With optB86b-vdW on r2SCAN geometries, we obtain for Mo dissolved in V2N [P-31m, trigonal] (chemical potentials bounded by the elemental phases or spontaneous vacancy formation, competing compounds not considered) (remark: the same calculation in r2SCAN missed its lab check; this route is in doubt) an equilibrium activation energy Q for diffusion via V vacancies in the V-rich limit, measured from its lowest-energy site of 5.27 eV and an equilibrium activation energy Q for diffusion via V vacancies in the N-rich limit, measured from its lowest-energy site of 3.62 eV.